Compound; System; Functional; Average Fe-N bond distance [Å]; Smallest intermolecular C–H separation [Å]; Shortest intermolecular H···H distance [Å]; Smallest intermolecular B–H separation [Å]
solid Fe(C9H10BN6)2 (C9H10BN6 has SMILES c1cnn([BH-](n2cccn2)n2cccn2)c1); molecular crystal, sp. gr. P21/c, Z(primitive) = 4; rev-vdW-DF2; 1.944; 2.73; 2.21; 2.94